DFT results

According to PBEsol, tetragonal As₄Cu₃La₂Pd (P4̄m2) has a DOS near E_F (about ±0.4 eV) of 0.315 states/eV per atom.

According to vdW-DF-cx, a sheet of FeWO4Cl (P4/nmm) (1 layer) (remark: not the ground state) has a total magnetic moment per atom of 0.71 μB/atom.

At the PET-OMat-S (machine-learned potential) level, As substituting for S (next to 1 Hf) in Ba2HfOS3 (Immm) (1 in 15) shows a ΔE_sub of 2.89 eV.

According to MS-B86bl, a Cl dopant on an O site (site 1 of 4) in mullite-type Bi₂Fe₄O₉ (1 out of 18) (remark: not the ground state; doubtful: it includes the strain energy of another functional's geometry) has a ΔE_sub of 1.47 eV.

According to PBEsol+D3, CaBiO3 (R-3) has a bulk modulus B_0 of 114 GPa.

According to r²SCAN, orthorhombic NbPd₁₄Ti (Cmmm) has a ρ_calc of 11.29 g/cm3, an avg. NN distance r_NN of 2.733 Å, a lattice constant a of 5.553 Å, a lattice parameter b of 15.56 Å, a lattice constant c of 5.554 Å and a mean nearest-neighbour (NN) distance of titanium for a coordination number of 12 of 2.737 Å.

According to HSE06, a neutral native Sb interstitial in tetragonal ordered InP₀.₂₅As₀.₅Sb₀.₂₅ (P4̄m2) (pure-element reservoirs, 32-atom supercell) (remark: doubtful: it includes the strain energy of another functional's geometry) has a ΔE_f of 3.30 eV.

According to HSE06, a (010)-oriented monoclinic Mo₆Nb₃W surface (P2₁/m) (film 9.0 angstroms in thickness) has a DOS near E_F (about ±0.2 eV) of 0.584 states/eV per atom.

At the HSE12s level, a neutral Ni-on-Pd antisite in PdNi2InSb (P3m1) (30-atom cell) shows a DOS near E_F (about ±0.4 eV) of 0.385 states/eV per atom.

At the HSE06 level, a neutral missing Ir atom (site 1 of 2) in hexagonal Ir₆NbW (P6̄m2) (supercell size: 24 atoms) shows a DOS near E_F (about ±0.4 eV) of 0.346 states/eV per atom.

At the HSE06 level, the (001) surface of RuP3 (P-1) (10.9 Å film) (remark: doubtful) shows a vacuum work function of 5.21 eV.

At the vdW-DF-cx level, the (001) surface of RbClF (I4/mmm) (9.2 Å film) shows a computed direct band gap of 2.912 eV.

At the PBEsol level, orthorhombic ordered BaSi₁.₅Ge₀.₅ (Imm2) shows a DOS near E_F (about ±0.4 eV) of 0.510 states/eV per atom and a mixing energy relative to BaSi₂ and BaGe₂ in the P6/mmm structure of 13.40 meV atom⁻¹.

At the HSE06 level, a neutral missing Ag atom (next to 4 Ag, 2 Mo and 6 W) in orthorhombic AgIrMoW (Pmm2) (supercell size: 32 atoms) shows a DOS near E_F (about ±0.4 eV) of 0.613 states/eV per atom.

According to GAM, Rh substituting for Si in chalcopyrite MgSiP2 (I-42d) (1 in 10) has a ΔE_sub of 1.83 eV.

At the HISS level, a (110) slab of InPdPtY (approximately 12 Å thick, with Al on the outermost In sites) shows a vacuum work function of 3.43 eV.

At the r²SCAN level, tetragonal ordered Cs₀.₂Rb₀.₈Br (I4/mmm) shows an atomic volume of 43.2 Å³/atom.

At the PBEsol level, neutral Ga on the Pd site in hexagonal GaMgPd (P6̄m2) (supercell size: 36 atoms) shows a DOS near E_F (about ±0.4 eV) of 0.325 states/eV per atom.

At the r²SCAN level, a (010)-oriented orthorhombic AlGaInSb₃ surface (Amm2) (film 8.7 angstroms in thickness) (remark: doubtful: it includes the strain energy of another functional's geometry) shows a surface energy γ of 0.40 J m⁻².

At the MACE-MPA-0 (machine-learned potential) level, a (100)-oriented monoclinic RuTa₅ surface (C2/m) (film 14.5 angstroms in thickness) shows a surface energy γ of 2.90 J m⁻².

According to r²SCAN, a (110)-oriented tetragonal GaMgRu surface (I4mm) (film 13.5 angstroms in thickness) has a DOS near E_F (about ±0.2 eV) of 0.494 states/eV per atom.

At the PBEsol level, a (100)-oriented monoclinic ordered InGaS₁.₅Se₁.₅ surface (C2) (film 14.3 angstroms in thickness) shows a surface energy γ of 0.34 J m⁻².

According to r²SCAN, monoclinic GaMnNi₃ (C2/c) (remark: doubtful; without LO-TO splitting) has a highest Γ-point phonon frequency of 297 cm⁻¹.

At the PBEsol+DMFT level, ZrTa2MoSiGe (C2) shows a computed VBM–CBM gap of 0.00 eV.